1. an O vacancy near the interface of amorphous Al2O3 on amorphous In3GaZn2O8, 1.4 Å into the amorphous Al2O3 from interface 2, total charge 0, reaction: the O vacancy + H2 → 2 H on its cations: HISS + transition-state theory with a kT/h prefactor (remark: one path at one site in one model; not checked against measurements) log10(k_reverse [s⁻¹]) at 125 °C, incl. ZPE -17.9, log10(k_reverse [s⁻¹]) at 400 °C, incl. ZPE -5.1
2. unsaturated bond on a Si atom bonded to three other Si atoms, close to the interface of HfO2 on Si(001), 0.7 Å into the Si from interface 2, the lower (001) face of Si against HfO2, total charge 0, reaction: Si• + HCl → Si-Cl + H: r2SCAN + transition-state theory with a kT/h prefactor (remark: one path at one site in one model; the released atom ends up bonded, not free; the products have a lower arrangement; not checked against measurements) log10(k_reverse [s⁻¹]) at 125 °C, incl. ZPE 0.4, log10(k_reverse [s⁻¹]) at 400 °C, incl. ZPE 5.8
3. threefold-coordinated Ge atom bonded to three Si atoms near the interface of strain-relaxed Si0.75Ge0.25(001) with SiO2, 0.5 Å into the Si0.75Ge0.25 from interface 2, total charge 0, reaction: Ge• + H2 → Ge-H + H: r2SCAN + transition-state theory with a kT/h prefactor (remark: one path at one site in one model; the released atom ends up bonded, not free; the same calculation in HSE06 missed its lab check) log10(k_reverse [s⁻¹]) at 125 °C, incl. ZPE 3.0, log10(k_reverse [s⁻¹]) at 400 °C, incl. ZPE 7.3
4. an N dangling bond (backed by two Si) near the interface of Si3N4 on the polar faces of Al0.25Ga0.75N, 2.4 Å into the amorphous Si3N4 from interface 2, the N face, (000-1), of Al0.25Ga0.75N against Si3N4, total charge 0, reaction: N• + H2 → N-H + H: RPBE + transition-state theory with a kT/h prefactor (remark: one path at one site in one model; an end point may not be fully relaxed; the end differs between HSE06 and r2SCAN; not checked against measurements) log10(k_reverse [s⁻¹]) at 125 °C, incl. ZPE 5.4, log10(k_reverse [s⁻¹]) at 400 °C, incl. ZPE 8.7
5. near-interfacial In DB backed by one O and two P in the HfO2/InP(001) heterostructure (In-terminated substrate), 0.9 Å into the InP from interface 2, the lower cation-terminated (001) face of InP against HfO2, total charge +1, reaction: In-H + H in a bond of the channel → bare In + H2: r2SCAN + transition-state theory with a kT/h prefactor (remark: one path at one site in one model; the bonds that change differ from those named; the products have a lower arrangement; not checked against measurements) log10(k_reverse [s⁻¹]) at 125 °C, incl. ZPE -0.4, log10(k_reverse [s⁻¹]) at 400 °C, incl. ZPE 5.3
6. near-interface Si dangling bond with one Ge and two Si back-bonds under HfO2/SiO2 on Si-strained Si0.75Ge0.25(001), 0.4 Å into the Si0.75Ge0.25 from interface 1, the upper (001) face of Si0.75Ge0.25 against SiO2, total charge +1, reaction: Si-H + H in a bond of the channel → bare Si + H2: r2SCAN + transition-state theory with a kT/h prefactor (remark: one path at one site in one model; the same calculation in HSE06 missed its lab check) log10(k_reverse [s⁻¹]) at 125 °C, incl. ZPE 4.9, log10(k_reverse [s⁻¹]) at 400 °C, incl. ZPE 8.4
7. vacant O site near the boundary between non-crystalline SiO2 and non-crystalline InGaZnO4, 3.3 Å into the amorphous InGaZnO4 from interface 1, total charge +1, reaction: H in the O vacancy → the vacancy + H on a nearby anion: HISS + transition-state theory with a kT/h prefactor (remark: one path at one site in one model; not checked against measurements) log10(k_reverse [s⁻¹]) at 125 °C, incl. ZPE -3.9, log10(k_reverse [s⁻¹]) at 400 °C, incl. ZPE 3.2
8. vacant O site near the boundary between non-crystalline Al2O3 and non-crystalline InGaZn4O7, 1.3 Å into the amorphous Al2O3 from interface 2, total charge +2, reaction: H in the O vacancy + H on a nearby anion → the vacancy + H2: r2SCAN + transition-state theory with a kT/h prefactor (remark: one path at one site in one model; may include a change elsewhere in the stack; not checked against measurements) log10(k_reverse [s⁻¹]) at 125 °C, incl. ZPE 0.0, log10(k_reverse [s⁻¹]) at 400 °C, incl. ZPE 5.5
9. threefold-coordinated Si atom bonded to two N and one O, close to the Si2N2O/Si(001) interface, 3.4 Å into the amorphous Si2N2O from interface 2, total charge 0, reaction: Si• + NH3 → Si-NH2 + H: r2SCAN + transition-state theory with a kT/h prefactor (remark: one path at one site in one model; the bonds that change differ from those named; the released atom ends up bonded, not free; not checked against measurements) log10(k_reverse [s⁻¹]) at 125 °C, incl. ZPE -2.0, log10(k_reverse [s⁻¹]) at 400 °C, incl. ZPE 4.3
10. vacant O site near the boundary between non-crystalline HfO2 and non-crystalline In2O3, 0.3 Å into the amorphous In2O3 from interface 2, total charge +1, reaction: H in the O vacancy → the vacancy + H on a nearby anion: r2SCAN + transition-state theory with a kT/h prefactor (remark: one path at one site in one model; the products have a lower arrangement; not checked against measurements) log10(k_reverse [s⁻¹]) at 125 °C, incl. ZPE 7.5, log10(k_reverse [s⁻¹]) at 400 °C, incl. ZPE 9.9
11. a Si dangling bond (backed by three C) near the interface of SiO2 on the polar faces of 4H-SiC (model 3), 0.6 Å into the 4H-SiC from interface 1, the Si face, (0001), of 4H-SiC against SiO2, total charge +1, reaction: Si-H → bare Si + H in a nearby bond: r2SCAN + transition-state theory with a kT/h prefactor (remark: one path at one site in one model; the bonds that change differ from those named; the same calculation in HSE06 missed its lab check) log10(k_reverse [s⁻¹]) at 125 °C, incl. ZPE 2.4, log10(k_reverse [s⁻¹]) at 400 °C, incl. ZPE 6.9
12. an O vacancy near the interface of monoclinic HfO2(001) on amorphous SiO2, 6.0 Å into the amorphous SiO2 from interface 1, total charge 0, reaction: Si-Si + a free H atom → Si• + H-Si, or a bridge of H: HISS + transition-state theory with a kT/h prefactor (remark: one path at one site in one model; not checked against measurements) log10(k_reverse [s⁻¹]) at 125 °C, incl. ZPE 7.1, log10(k_reverse [s⁻¹]) at 400 °C, incl. ZPE 9.7